Relaxed structures from a DFT study of a free-standing 0.64 nm diameter [001] nanowire of Ta2Si (I4/mcm); 10 atoms per repeat

They can include metastable forms, forms that only their symmetry keeps from distorting, and reference structures, such as a clean host or a free molecule. Many lattices were held, and may come from another functional.

A wire (4 Si and 6 Ta atoms), relaxed in PBEsol:
10
Lattice="5.0566 0 0 0 16.2 0 0 -8.1 14.0296" pbc="T F F"
Si 1.264 4.05 4.837
Si 3.792 4.05 4.837
Ta 0 2.134 5.796
Ta 2.528 5.966 5.796
Ta 2.528 3.114 7.015
Ta 0 4.986 7.015
Ta 0 2.134 8.234
Ta 2.528 5.966 8.234
Si 1.264 4.05 9.193
Si 3.792 4.05 9.193

A wire (4 Si and 6 Ta atoms), relaxed in r2SCAN:
10
Lattice="5.0566 0 0 0 16.2 0 0 -8.1 14.0296" pbc="T F F"
Si 1.264 4.05 4.836
Si 3.792 4.05 4.836
Ta 0 2.126 5.789
Ta 2.528 5.974 5.789
Ta 2.528 3.114 7.015
Ta 0 4.986 7.015
Ta 0 2.126 8.241
Ta 2.528 5.974 8.241
Si 1.264 4.05 9.193
Si 3.792 4.05 9.193
